Simulation summary

1. a-SiO₂ (4.1 OH/nm²), reaction O-H* + Mo(PhEt)2 → O-Mo(PhEt)(PhEt·H)* (Mo(PhEt)2 = bis(ethylbenzene)molybdenum) at a full inhibitor layer of trimethoxy(propyl)silane (bound by Si(nPr)(OMe)3 + H* → SiC5H13O2* + CH4O; 2.8 per nm²), less one molecule per cell,, 1.45 nm² cell: r2SCAN+rVV10 (remark: not checked against measurements; an unconfirmed saddle; one patch of a glass that a learned potential made; the slab has a lower form) ETS relative to the separated reactants 0.69 eV, activation energy from the adsorbed state 1.60 eV, change in transition-state energy on inhibition, inhibited minus uninhibited, most favourable site on each surface 0.79 eV
2. amorphous HfO2 with 6.7 OH per nm², reaction C6H11O* + H2 → C6H12O + H* at a full inhibitor layer of 3-hexyne (bound by hexyne + H* → C6H11*; 2.5 per nm²), 1.19 nm² cell: HSE06-D3(BJ)//r2SCAN+rVV10 (remark: r2SCAN+rVV10 missed its lab check on layers' densities and losses; a lower path may exist; one patch of a glass that a learned potential made; the reference surface relaxed to a lower form) ETS relative to the separated reactants 1.50 eV
3. amorphous Si₃N₄ surface with 4.3 NH₂ and 4.3 NH groups per nm² after MoF₆ reacts with N-H* to form N-MoF₅* and release HF, reaction MoF5* + H2 → MoHF4* + HF, 1.16 nm² cell: HSE06-D3(BJ)//r2SCAN+rVV10 with a CCSD(T) cluster correction (remark: not checked against measurements; its edge-sharing tetrahedra may be unusually reactive; one patch of a glass that a learned potential made; the precursor's own reaction is doubtful; the saddle may be that of another motion; the slab has a lower form) ETS relative to the separated reactants 1.05 eV
4. amorphous Si₄₀C₄₄H₆₀ (SiC:H, [H] = 42 at.%), reaction Si-Si + H2 → Si-H + H-Si of one molecule with one Si-Si bond, at one 2.49 Å bond picked for a low product, with the attacked Si bonded to 3 C and 1 Si, and the leaving Si to 1 H, 2 C and 1 Si at angles of 96°, 107° and 119° to the bond: rev-vdW-DF2 on r2SCAN+rVV10 geometries (remark: barely checked against measurements; the glass is a bond-switching model; other bonds change too; probably about 0.2 eV too low, to judge by coupled cluster on molecules) transition state energy ETS (referenced to the free gas and pristine glass) 2.02 eV, activation barrier ΔE‡ referenced to the molecule's most stable precursor state at the bond 0.81 eV
5. bare Ru(0001) slab, reaction AlMe2(OiPr) → AlMe(OiPr)* + Me* (AlMe2(OiPr) = isopropoxodimethylaluminium) at a full inhibitor layer of acetic acid (bound by AcOH → C2H3O2* + ½ H2; 7.6 per nm²), 1.57 nm² cell: rev-vdW-DF2//r2SCAN+rVV10 (remark: not checked against measurements; from a constrained structure, not a true saddle) ETS relative to the separated reactants 3.66 eV, activation energy from the adsorbed state 4.49 eV
6. glassy Ta₂O₅, reaction Ta-O + H2O → Ta-OH + H-O of one molecule with one Ta-O bond, at one 1.92 Å bond picked for a low product, with the attacked Ta bonded to 6 O, and the leaving O to 2 Ta at an angle of 143° to the bond: r2SCAN on r2SCAN+rVV10 geometries (remark: barely checked against measurements; a learned potential made the glass; probably about 0.2 eV too low, to judge by coupled cluster on molecules; the search is unsure in glasses with a metal; the attacked bond doesn't fully break) transition state energy ETS (referenced to the free gas and pristine glass) 0.54 eV
7. bare W(110) slab, reaction HfCp2Cl2 → Hf(C5H5)2Cl* + Cl* (HfCp2Cl2 = dichlorobis(cyclopentadienyl)hafnium) at a full inhibitor layer of acetylacetone (enol) (bound by Hacac → C5H7O2* + ½ H2; 2.7 per nm²), 1.48 nm² cell: rev-vdW-DF2//r2SCAN+rVV10 (remark: not checked against measurements; other bonds change too; the inhibitors move aside, over an unknown barrier) ETS relative to the separated reactants 0.21 eV, activation energy from the adsorbed state 0.66 eV
8. bare Cu(111), reaction HexSH → C6H13S* + H* (by S-H scission; HexSH = hexanethiol), 0.88 nm² cell: optB88-vdW//r2SCAN+rVV10 (remark: r2SCAN+rVV10 missed its lab check on barriers) ETS relative to the separated reactants -0.68 eV